Calculated properties

[r2SCAN+U] SnMo(PO4)2 (C2/m): first-neighbor distance r(P–O) = 1.50 Å, first-neighbor distance r(Mo–O) = 1.96 Å, first-neighbor distance r(Sn–O) = 2.48 Å
[DFT (r2SCAN)] CoMn2Ti2S8 (C2/m): mean Co on-site force constant = 78 N/m, mean Mn on-site force constant = 142 N/m, mean Ti on-site force constant = 115 N/m, mean S on-site force constant = 121 N/m
[r2SCAN+rVV10] ordered CuIn0.5Ga0.5TeSe (C2): mean Cu on-site force constant = 64 N/m, mean In on-site force constant = 128 N/m, mean Ga on-site force constant = 131 N/m, mean Te on-site force constant = 138 N/m, mean Se on-site force constant = 126 N/m
[DFT (r2SCAN)] gunningite (ZnSO4·H2O): mean phonon frequency ⟨ω⟩ for Zn atoms = 165 cm^-1, mean phonon frequency ⟨ω⟩ for H atoms = 1696 cm^-1, mean phonon frequency ⟨ω⟩ for S atoms = 688 cm^-1, mean phonon frequency ⟨ω⟩ for O atoms = 501 cm^-1
[DFT (r2SCAN)] Er3Ni6Ga2 (Im-3m): vF,rms = 0.22 ×10⁶ m/s, ω_log = 15 meV, α²F(ω)/ω-weighted RMS phonon energy = 16 meV, EPC constant λ × second moment of the phonon energy ⟨ω²⟩ = 120 meV², phonon energy ħω where cumulative λ(ω) reaches λ/2 = 15 meV, high-energy cut-off of the phonon spectrum = 34 meV
[r2SCAN+U] Ba10MnRu4O20 (I4/mmm): square root of the c-axis mean-square displacement (MSD) of O at 298 K = 0.090 Å, O RMS displacement ⊥ c at 298 K = 0.088 Å
[r2SCAN + SOC] Rh2TeO6 (P42/mnm), hole carriers (remark: The undoped crystal's own electrons and holes change the coefficient by 10 μV/K or more up to 10²⁰ per cm³ at 300 K, up to 10²¹ at 600 K and up to 10²¹ at 900 K, and the second set's often at heavier doping and lower temperature too. Those values, of which some even have their sign reversed, hang on the gap, and on giving electrons and holes the same relaxation time. r2SCAN usually makes a gap too narrow. HSE06 gives these bands a gap of 1.51 eV): thermopower at 300 K for a doping level of 1e+18 cm⁻³ = -190 μV K⁻¹, thermopower at 300 K for a doping level of 1e+19 cm⁻³ = -153 μV K⁻¹, thermopower at 300 K for a doping level of 1e+20 cm⁻³ = 167 μV K⁻¹, thermopower at 300 K for a doping level of 1e+21 cm⁻³ = 146 μV K⁻¹
[DFT (r2SCAN)] Lu2Sn2O7 (Fd-3m): average linear thermal expansion coefficient at 1000 K = 10.8 ×10⁻⁶ K⁻¹, average linear thermal expansion coefficient at 1300 K = 10.9 ×10⁻⁶ K⁻¹